Computed values

Calculations on Ba$_{2}$ZnBi$_{2}$ (Ibam) ((010) biaxial strain, ε = +3%) with DFT-PBE yield a d$_{max}$ from Zn to its first coordination shell of 2.924 angstrom and a (010) out-of-plane strain of -1.180 %.

With DFT-PBE, we obtain for PdNi2ZnSb4 (P2/m) (-3% biaxial strain in the (100) plane) a d$_{max}$ from Zn to its first coordination shell of 2.830 angstrom and a (100) out-of-plane strain of 3.090 %.

Calculations on Mg$_{5}$ZnO$_{6}$ (C2/m) (under uniaxial strain of -3.6% in the [100] direction) with DFT-PBEsol yield a d$_{max}$ from Zn to its first coordination shell of 2.162 angstrom and an average strain perpendicular to the loading direction of 1.011 %.

Calculations on Pb$_{6}$CdZnSe$_{8}$ (P2/m) ((001) biaxial strain, ε = -1.5%) with DFT-PBE yield a d$_{max}$ from Zn to its first coordination shell of 2.562 angstrom and a (001) out-of-plane strain of 1.204 %.

With DFT-PBE, we obtain for Cd$_{2}$ZnTe$_{3}$ (Cm) (under uniaxial strain of +0.5% in the [001] direction) a d$_{max}$ from Zn to its first coordination shell of 2.744 angstrom and an average strain perpendicular to the loading direction of -0.155 %.

With DFT-PBE, we obtain for ZnSiO$_{3}$ (C2/m) ((010) biaxial strain, ε = -1.6%) a d$_{max}$ from Zn to its first coordination shell of 1.996 angstrom and a (010) out-of-plane strain of 0.909 %.

Calculations on MgZn$_{3}$S$_{4}$ (Pmm2) ((001) biaxial strain, ε = +3%) with DFT-PBE yield a d$_{max}$ from Zn to its first coordination shell of 2.393 angstrom and a (001) out-of-plane strain of -3.780 %.

Calculations on CdZnMo$_{2}$O$_{8}$ (P2) ((100) biaxial strain, ε = +0.8%) with DFT-PBEsol yield a d$_{max}$ from Zn to its first coordination shell of 2.368 angstrom and a (100) out-of-plane strain of -0.806 %.

With DFT-PBE, we obtain for zinkosite (ZnSO$_{4}$) ((100) biaxial strain, ε = -3%) a d$_{max}$ from Zn to its first coordination shell of 2.266 angstrom and a (100) out-of-plane strain of 2.055 %.

Calculations on MgZnSn$_{4}$O$_{10}$ (Amm2) with DFT-r2SCAN yield a d$_{max}$ from Zn to its first coordination shell of 2.330 angstrom.

With DFT-PBE, we obtain for MgZn5O6 (Cm) (+2.4% biaxial strain in the (001) plane) a d$_{max}$ from Zn to its first coordination shell of 2.030 angstrom and a (001) out-of-plane strain of -2.364 %.

With DFT-PBE, we obtain for BeZn$_{2}$ (Amm2) ((100) biaxial strain, ε = +1%) a d$_{max}$ from Zn to its first coordination shell of 2.929 angstrom and a (100) out-of-plane strain of -0.613 %.

With DFT-PBE, we obtain for CdZn$_{3}$O$_{4}$ (Cm) (at 8 gigapascals) a d$_{max}$ from Zn to its first coordination shell of 2.012 angstrom and a volume change of -5.928 %.

With DFT-PBE, we obtain for MgZnSi2N4 (Pc) (+2% biaxial strain in the (001) plane) a d$_{max}$ from Zn to its first coordination shell of 2.114 angstrom and a (001) out-of-plane strain of -1.356 %.

Calculations on CdZn$_{3}$ (Pmm2) (under uniaxial strain of -1.6% in the [010] direction) with DFT-PBE yield a d$_{max}$ from Zn to its first coordination shell of 3.426 angstrom and an average strain perpendicular to the loading direction of 0.784 %.

With DFT-PBEsol, we obtain for Cd3ZnSSe3 (Cm) (+3% biaxial strain in the (001) plane) a d$_{max}$ from Zn to its first coordination shell of 2.487 angstrom and a (001) out-of-plane strain of -3.527 %.

Calculations on Mg2Zn3O5 (Imm2) with DFT-PBEsol yield a d$_{max}$ from Zn to its first coordination shell of 1.982 angstrom.

With DFT (LDA), we obtain for CdZnV$_{2}$O$_{7}$ (C2) ((001) biaxial strain, ε = +2.25%) a d$_{max}$ from Zn to its first coordination shell of 2.115 angstrom and a (001) out-of-plane strain of -2.649 %.

Calculations on MgCdZn$_{2}$Te$_{4}$ (Pm) ((001) biaxial strain, ε = -2.25%) with DFT-PBE yield a d$_{max}$ from Zn to its first coordination shell of 2.671 angstrom and a (001) out-of-plane strain of 1.897 %.

With DFT-PBE, we obtain for Be$_{3}$ZnO$_{4}$ (Amm2) a d$_{max}$ from Zn to its first coordination shell of 1.968 angstrom.

Calculations on SrCaNi$_{5}$Zn$_{5}$ (Cmm2) (under uniaxial strain of +3% in the [100] direction) with DFT-PBE yield a d$_{max}$ from Zn to its first coordination shell of 2.740 angstrom and an average strain perpendicular to the loading direction of -0.758 %.

Calculations on MnNiZn$_{2}$Te$_{4}$ (Pmm2) with DFT-PBE (remark: doubtful) yield a d$_{max}$ from Zn to its first coordination shell of 2.681 angstrom.

With DFT-PBE, we obtain for Zn2SnGeN4 (Pc) (-1.5% biaxial strain in the (010) plane) a d$_{max}$ from Zn to its first coordination shell of 2.118 angstrom and a (010) out-of-plane strain of 1.173 %.

Calculations on CdZn3Se4 (Pmm2) (+1.2% biaxial strain in the (100) plane) with DFT-PBE yield a d$_{max}$ from Zn to its first coordination shell of 2.525 angstrom and a (100) out-of-plane strain of -0.898 %.

With DFT-PBE, we obtain for CdZnSeS (Pmm2) ((001) biaxial strain, ε = -2%) a d$_{max}$ from Zn to its first coordination shell of 2.473 angstrom and a (001) out-of-plane strain of 2.452 %.

With DFT-PBEsol, we obtain for MgZnO$_{2}$ (Cm) ((010) biaxial strain, ε = +0.5%) a d$_{max}$ from Zn to its first coordination shell of 2.001 angstrom and a (010) out-of-plane strain of -0.527 %.

With DFT-PBEsol, we obtain for CdZn2O3 (Imm2) a d$_{max}$ from Zn to its first coordination shell of 1.980 angstrom.

Calculations on CdZnW$_{2}$O$_{8}$ (P2) ((010) biaxial strain, ε = +1.5%) with DFT-PBEsol yield a d$_{max}$ from Zn to its first coordination shell of 2.267 angstrom and a (010) out-of-plane strain of -1.734 %.

Calculations on Nd$_{2}$Zn$_{3}$Tl$_{3}$ (Pmmm) ((010) biaxial strain, ε = +1.6%) with DFT-PBE yield a d$_{max}$ from Zn to its first coordination shell of 3.460 angstrom and a (010) out-of-plane strain of -2.124 %.

Calculations on ZnCdBi$_{4}$O$_{12}$ (Pm) ((100) biaxial strain, ε = -0.8%) with DFT-PBE yield a d$_{max}$ from Zn to its first coordination shell of 2.270 angstrom and a (100) out-of-plane strain of 0.651 %.

With DFT (LDA), we obtain for Mg$_{6}$CdZnSe$_{8}$ (Cmmm) ((100) biaxial strain, ε = -1%) a d$_{max}$ from Zn to its first coordination shell of 2.661 angstrom and a (100) out-of-plane strain of 0.662 %.

With DFT-PBEsol, we obtain for γ-Zn3P2O8 (P21/c) (+2% uniaxial strain along [010]) a d$_{max}$ from Zn to its first coordination shell of 2.273 angstrom and an average strain perpendicular to the loading direction of -0.673 %.